Simulation summary

A neutral C self-interstitial in diamond (C) (54-atom simulation cell, with respect to the elemental phases) was studied in PBE (remark: doubtful), where its defect formation enthalpy ΔHf equals 11.98 eV.

A neutral F interstitial in Mg4S2SeTe [P3m1] (32-atom cell, from the pure elements) was studied in SevenNet-l3i5 (machine-learned potential), where its defect formation enthalpy ΔHf equals -3.79 eV.

A neutral Ni vacancy in RuPd2NiGe2 [P-4m2] (24-atom cell, from the pure elements) was studied in PBE (remark: doubtful: it includes the strain energy of another functional's geometry), where its defect formation enthalpy ΔHf equals -0.43 eV.

The neutral Al vacancy in RuCoAl2 [Fm-3m, No. 225] (32-atom simulation cell, with respect to the elemental phases) was studied in r2SCAN+rVV10 (remark: doubtful: it includes the strain energy of another functional's geometry), where its defect formation enthalpy ΔHf equals 4.70 eV.

A neutral Be interstitial in wurtzite BeTe [P63mc] (48-atom cell, Be-rich) was studied in MACE-MPA-0 (machine-learned potential), where its defect formation enthalpy ΔHf equals 2.29 eV.

A neutral Nb antisite on the Ta site in ordered Ta0.5Nb0.5N [P-6m2, No. 187] (36-atom simulation cell, with respect to the elemental phases) was studied in MACE-MPA-0 (machine-learned potential), where its defect formation enthalpy ΔHf equals 0.04 eV.

The neutral S vacancy in 2H-MoS2 [P63/mmc, No. 194] (S-rich limit, 24-atom supercell) was studied in r2SCAN+rVV10 (remark: doubtful: it includes the strain energy of another functional's geometry), where its defect formation enthalpy ΔHf equals 3.21 eV.

A neutral Ta antisite on the As site in TaSiAs [P4/nmm, No. 129] (24-atom simulation cell, with respect to the elemental phases) was studied in PBE, where its defect formation enthalpy ΔHf equals 3.07 eV.

Within PBE, the neutral Cu vacancy in Cu3Sn [P63/mmc, No. 194] (Sn-rich limit, 24-atom supercell) (remark: doubtful: it includes the strain energy of another functional's geometry) is found to have a defect formation enthalpy ΔHf of 0.26 eV.

Within PW91, a neutral Nb vacancy in WC-type NbN [P-6m2] (36-atom cell, N-rich) (remark: doubtful: it includes the strain energy of another functional's geometry) is found to have a defect formation enthalpy ΔHf of 0.31 eV.

A neutral Ir vacancy in IrCoCu2Al4 [Cmm2] (32-atom cell, from the pure elements) was studied in PW91 (remark: doubtful: it includes the strain energy of another functional's geometry), where its defect formation enthalpy ΔHf equals 3.09 eV.

The neutral Mo vacancy in C15 ZrMo2 (Mo-rich limit, 24-atom supercell) was studied in vdW-DF-cx (remark: doubtful: it includes the strain energy of another functional's geometry), where its defect formation enthalpy ΔHf equals 3.69 eV.

A neutral In antisite on the Ga site (site 7 of 7) in ordered In0.125Ga0.875N [P3m1, No. 156] (48-atom simulation cell, with respect to the elemental phases) was studied in LDA, where its defect formation enthalpy ΔHf equals 1.47 eV.

Within PET-OMAD-S (machine-learned potential), a neutral S vacancy in Pd4S [P-421c] (40-atom cell, Pd-rich) is found to have a defect formation enthalpy ΔHf of 1.24 eV.

Within LDA, a neutral Pt vacancy (next to 4 Ge, 4 Pt and 2 Si) in Pt2GeSi [Pmc21] (32-atom cell, from the pure elements) is found to have a defect formation enthalpy ΔHf of 1.39 eV.

Within PBE, the neutral Cu interstitial in Ge11Si [P3m1, No. 156] (Ge-rich limit, 36-atom supercell) (remark: doubtful: it includes the strain energy of another functional's geometry) is found to have a defect formation enthalpy ΔHf of 1.67 eV.

Within revPBE, the neutral Hf vacancy in ordered Hf0.25Zr0.75O2 [P-4m2, No. 115] (48-atom simulation cell, with respect to the elemental phases) (remark: doubtful: it includes the strain energy of another functional's geometry) is found to have a defect formation enthalpy ΔHf of 15.60 eV.

Within PET-OMat-S (machine-learned potential), the neutral Li interstitial in pyrite PtP2 (Pt-rich limit, 24-atom supercell) is found to have a defect formation enthalpy ΔHf of 1.00 eV.

A neutral Ge vacancy in GeSi2O6 [C2] (36-atom cell, from the pure elements) was studied in SevenNet-l3i5 (machine-learned potential), where its defect formation enthalpy ΔHf equals 12.13 eV.

Within LDA, a neutral Mo-on-W antisite in WMoSe4 [P-6m2] (24-atom cell, from the pure elements) (remark: doubtful: it includes the strain energy of another functional's geometry) is found to have a defect formation enthalpy ΔHf of -0.39 eV.

The neutral In vacancy (next to 1 In and 3 Se) in In3GaSe3S [P3m1, No. 156] (32-atom simulation cell, with respect to the elemental phases) was studied in r2SCAN+D3(BJ), where its defect formation enthalpy ΔHf equals 3.24 eV.

A neutral Y vacancy in YCu3Te3 [R-3] (28-atom cell, from the pure elements) was studied in r2SCAN (remark: doubtful: it includes the strain energy of another functional's geometry), where its defect formation enthalpy ΔHf equals 3.71 eV.

A neutral Cd antisite on the Ca site in CaCdSi2O6 [C2/c, No. 15] (40-atom simulation cell, with respect to the elemental phases) was studied in SevenNet-0+D3(BJ) (machine-learned potential), where its defect formation enthalpy ΔHf equals 4.64 eV.

Within MACE-MPA-0 (machine-learned potential), a neutral Se antisite on the Ga site (next to 1 Ga, 1 S and 2 Se) in a sheet of ordered GaSe0.5S0.5 (36-atom simulation cell, with respect to the elemental phases) is found to have a defect formation enthalpy ΔHf of 2.84 eV.

Within SevenNet-l3i5 (machine-learned potential), a neutral P antisite on the As site in ordered AlP0.75As0.25 [I-42m, No. 121] (-0.5% biaxial (001) strain, 40-atom supercell, elemental reference states) is found to have a defect formation enthalpy ΔHf of -0.29 eV.

The neutral H interstitial in NbO2 [I41/a, No. 88] (Nb-rich limit, 24-atom supercell) was studied in PET-OMat-S (machine-learned potential), where its defect formation enthalpy ΔHf equals 0.71 eV.

A neutral Ga vacancy (site 3 of 3) in InGa3N4 [Pm] (32-atom cell, from the pure elements) was studied in RPBE (remark: doubtful: it includes the strain energy of another functional's geometry), where its defect formation enthalpy ΔHf equals 6.59 eV.

A neutral C interstitial in ZrTaN2 [P-6m2] (36-atom cell, from the pure elements) was studied in PBEsol, where its defect formation enthalpy ΔHf equals 5.06 eV.

Within PBEsol, the neutral O vacancy (next to 1 Ir and 2 Ti) in TiIrO4 [Cmmm, No. 65] (24-atom simulation cell, with respect to the elemental phases) is found to have a defect formation enthalpy ΔHf of 3.75 eV.

Within MACE-MPA-0 (machine-learned potential), a neutral Ga antisite on the Al site in ScGa2AlO6 [R3, No. 146] (40-atom simulation cell, with respect to the elemental phases) is found to have a defect formation enthalpy ΔHf of 2.91 eV.

Within SevenNet-0 (machine-learned potential), the neutral O vacancy (site 2 of 2) in ordered Mg0.5Zn0.5O [Cmmm, No. 65] (32-atom simulation cell, with respect to the elemental phases) is found to have a defect formation enthalpy ΔHf of 5.23 eV.

Within r2SCAN, a neutral Sc self-interstitial in Sc2YInO6 [R3, No. 146] (40-atom simulation cell, with respect to the elemental phases) (remark: doubtful: it includes the strain energy of another functional's geometry) is found to have a defect formation enthalpy ΔHf of 1.81 eV.